Calculations on the gas-phase reaction Mo(NEtMe)4 → MoH(NEtMe)3 + MeN=CHMe with r2SCAN-D4//PBE0-D3(BJ) (remark: not checked against measurements; a ground state's spin is unsure) yield an enthalpy of reaction at 298 K of 142.8 kJ mol⁻¹.

With ωB97M(2)//PBE0-D3(BJ), we obtain for the gas-phase reaction CH3NHCHCH2 → CH3NH2 + C2H2 (remark: not checked against measurements) an enthalpy of reaction at 298 K of 156.2 kJ mol⁻¹.

Calculations on the gas-phase ligand-exchange reaction SiH3N(CH3)2 + SiH2Cl2 → SiH3Cl + SiH2ClN(CH3)2 with r2SCAN-D4//ωB97X-D3(BJ) (remark: not checked against measurements) yield a ΔH_rxn at 298 K of -19.6 kJ mol⁻¹.

With rev-vdW-DF2//PBE0-D3(BJ), we obtain for the gas-phase reaction W((CH3)3CN)2(N(CH3)2)2 → W(CH3C(CH3)N)((CH3)3CN)(N(CH3)2)2 + CH3 (remark: not checked against measurements) an enthalpy of reaction at 298 K of 279.9 kJ mol⁻¹.

Calculations on the gas-phase reaction Al(tBu)3 + H2O → Al(tBu)2(OH) + isobutane with ωB97M-V//PBE0-D3(BJ) (remark: not checked against measurements) yield an enthalpy of reaction at 298 K of -170.6 kJ mol⁻¹, a reaction Gibbs free energy at 298 K and 1 bar of -183 kJ mol⁻¹, a reaction Gibbs free energy at 500 K and 1 bar of -191 kJ mol⁻¹ and a reaction Gibbs free energy at 700 K and 1 bar of -198 kJ mol⁻¹.

With optB88-vdW//PBE0-D3(BJ), we obtain for the gas-phase reaction CH2C(OH)CHCO → CH2CCCO + H2O (remark: not checked against measurements) an enthalpy of reaction at 298 K of 112.6 kJ mol⁻¹.

Calculations on the gas-phase reaction Al(iPr-amd)Cl2 → Al(CH3)Cl2 + CH3CH(CH3)NC(CH3)NCHCH3 (iPr-amd: N,N'-diisopropylacetamidinate) with ωB97M-V//PBE0-D3(BJ) in PySCF (remark: not checked against measurements) yield an enthalpy of reaction at 298 K of 287.5 kJ mol⁻¹.

With ωB97M(2)//PBE0-D3(BJ), we obtain for the gas-phase reaction B(OEt)3 → BH(OEt)2 + MeCHO (remark: not checked against measurements) an enthalpy of reaction at 298 K of 184.0 kJ mol⁻¹.